First-principles data

crystal & symmetry & case & method & remark & calculated E$_{g}$ [eV] \\
\hline
FeSbO4 & I41md & spins alternating (001) planes & HSE06 & - & 2.76 \\
Ni$_{2}$CoSi$_{4}$ & #166 & with the lattice vectors of PtNi$_{2}$Si$_{4}$ & r2SCAN & - & 0.00 \\
V3Si5C8 & P3m1 & on the lattice of Ta3Si5C8 & r2SCAN & - & 0.00 \\
Ag$_{3}$AsS$_{4}$ (silver thioarsenate) & #31 & - & LDA & - & 0.44 \\
Bi$_{8}$Te$_{3}$ & #166 & uniaxial [0001] strain of -2% & HSE06+D3(BJ) & - & 0.00 \\
CoP$_{2}$O$_{6}$ (cobalt metaphosphate) & #162 & with the lattice vectors of CoAs$_{2}$O$_{6}$ & PBEsol+DMFT & doubtful: the run may have ended in a false, metastable or unconverged electronic or spin state & 3.69 \\
Ag$_{2}$ZnSnS$_{4}$ (silver zinc tin sulfide) & #121 & at p = 4.5 GPa & vdW-DF2 & doubtful: the gap is so narrow that the bands may be crossed or inverted & 0.09 \\
Ag9Cu & P4/m & -3% biaxial strain in the (100) plane & N12 & - & 0.00 \\
ZnSnPb$_{2}$Te$_{4}$ & #123 & at p = 4 GPa & vdW-DF-C09 & - & 0.00 \\
Ni$_{3}$Pt$_{2}$Fe$_{3}$Mn$_{2}$ & #123 & - & HISS & not the ground state & 0.00 \\
InGa$_{5}$AsBi$_{5}$ & #156 & - & HSE06 & - & 0.00 \\
Li8ZrSnO8 & Amm2 & - & DD-RSH-CAM & - & 6.92 \\